Simulation summary

ωB97M-V/SMD//B3LYP-D4 with no outer waters predicts that [Hg(NH2OH)(OH)(H2O)2]⁺(aq) (distorted seesaw, singlet, ligand bound by 1 amine N, protonated at O on N; ligand, in any protonation state: hydroxylamine) has an IAO partial charge of Hg of 1.36 e, an IAO charge on the NH2OH ligand of 0.25 e, an average net charge per water ligand from IAO population analysis of 0.02 e, a hydroxo ligand charge q(OH) from IAO population analysis of -0.64 e and a partial charge on the most positive H atom from intrinsic atomic orbital analysis of 0.430 e.